| Crystal | Space group | Method | Average volume per atom [Å^3/atom] |
|---|---|---|---|
| MgAgLa₄HgSn | Pmmm | r²SCAN+D3(BJ) | 29.3 |
| Fe6Co2N | I4/mmm | r2SCAN | 11.2 |